First-principles data

With DFT (r2SCAN), we obtain for Pb3Pt2Sn3O16(010) [P2] (remark: may be polar) a surface energy σ of 1.14 J/m^2.